Calculated properties

DFT-PBEsol gives ordered Ta0.5Nb0.5As0.5P0.5 (Imm2, #44) (remark: doubtful: the k-mesh, or the interpolation on it, may be too coarse) a density of states within about 0.2 eV of the Fermi energy of 0.152 states/eV per atom and an average Fermi velocity of 3.375 10⁵ m/s.
DFT-PBE gives TiNbAl6 (C2/m, #12) ((100) biaxial strain, ε = +2%) a density of states within about 0.2 eV of the Fermi energy of 0.352 states/eV per atom.
DFT-PBE gives PtCu2 (C2/m, #12) ((001) biaxial strain, ε∥ = +3%, ε⊥ = 0) a density of states within about 0.2 eV of the Fermi energy of 0.456 states/eV per atom, a strain energy per atom of 24.42 meV atom⁻¹ and a half-trace of the in-plane stress tensor (compression negative) of 9.388 GPa.
PW91 predicts that ordered Zr0.5Ti0.5Si (Pmc21, #26) has a density of states within about 0.2 eV of the Fermi energy of 0.308 states/eV per atom.